{"formula": "C2/m CuAl(001) on I4/mcm Ni2B(101)", "xc": "r2SCAN+rVV10", "W_sep [J/m2]": 3.85, "shortest nearest-neighbour distance across the interface [Å]": 2.20, "Φ(CuAl) − Φ(Ni₂B) [eV]": -0.973}